Calculated properties

| Compound | Space group | Case | Theory | Remark | Ionisation energy [eV] |
|---|---|---|---|---|---|
| Rb<sub>2</sub>TiBr<sub>4</sub>I<sub>2</sub> (0 1 0) | C2/m, #12 | film thickness 7.5 Å | HSE06 | - | 6.83 |
| Au<sub>4</sub>Si | - | film, in (110) orientation,, ~8 Å thick, outermost Au replaced by Cu | PBEsol | - | 4.93 |
| InSb<sub>3</sub>Se<sub>6</sub> (0 1 0) | P2<sub>1</sub>/m, #11 | film thickness 8.2 Å | LDA | - | 5.24 |
| BiSbTe3 | R3m | sheet, 1 layer | HSE06 | doubtful | 5.39 |
| Cs<sub>2</sub>LiFeCl<sub>6</sub> (1 1 0) | Fm-3m, #225 | film thickness 7.1 Å | PBEsol | not the ground state | 6.22 |
| BiAsSe<sub>3</sub> | R3m, #160 | ultrathin sheet, thickness of 2 layers | vdW-DF-C09 | - | 5.45 |
| ordered Ga<sub>0.8</sub>Al<sub>0.2</sub>As (0 1 0) | Cm, #8 | film thickness 8.1 Å | r2SCAN | - | 5.31 |
| Ba<sub>2</sub>Zn<sub>2</sub>SiSn (11-20) | P-6m2, #187 | film thickness 4.5 Å | r2SCAN | - | 2.96 |
| CrCdO6I | P312 | (11-20) surface, 5.1 Å film | HSE06 | not the ground state | 7.14 |
| Mg<sub>2</sub>Nb<sub>2</sub>O<sub>7</sub> (1 1 0) | C2/m, #12 | film thickness 5.2 Å | HSEsol | - | 8.36 |
| InGa<sub>2</sub>Te<sub>3</sub> | Cm, #8 | ultrathin sheet, 1 monolayer | PBEsol+D3 | - | 4.89 |
| monoclinic RhBi<sub>2</sub> (0 1 0) | - | film thickness 6.8 Å | r2SCAN | - | 4.19 |
| ZnGeO<sub>3</sub> (0 0 1) | Pnma, #62 | film thickness 10.0 Å | PBEsol | - | 7.09 |
| CsSrSbBr<sub>6</sub> (11-20) | P312, #149 | film thickness 11.4 Å | HSE12 | doubtful: the cells may differ in a second way, such as a distortion that only some of them made, so their differences needn't come from the stated change | 7.22 |
| Ge2O3 | - | sheet | r2SCAN | - | 6.26 |
| BeAg₂I₄ (101) surface | I-42m | 11.2 Å thick film | HISS | - | 7.10 |
| BaIn<sub>2</sub>Te<sub>4</sub> (1 0 1) | P4/nbm, #125 | film thickness 13.6 Å | r2SCAN+D4 | - | 5.43 |
| Hf<sub>2</sub>PtSe<sub>4</sub>Te<sub>2</sub> | - | ultrathin sheet | r2SCAN | doubtful | 5.03 |
| perovskite InCrO<sub>3</sub> (0 0 1) | - | film thickness 7.7 Å | r2SCAN+rVV10 | not the ground state | 5.18 |
| CsCu2Cl2I | P21/m | (100) surface, 21.2 Å film | HSE06 | - | 5.42 |
| CaYAgS3 | P21/m | (010) surface, 7.8 Å film | LDA | - | 5.47 |
| NaAgN<sub>2</sub>O<sub>4</sub> (0 1 0) | Fdd2, #43 | film thickness 8.3 Å | r2SCAN | - | 6.37 |
| CsRb<sub>2</sub>LaF<sub>6</sub> (0 1 0) | C2/m, #12 | film thickness 10.5 Å | vdW-DF3-opt1 | - | 7.20 |
| MgHg4SeTe4 | Imm2 | (100) surface, 9.1 Å film | MGGAC | - | 5.60 |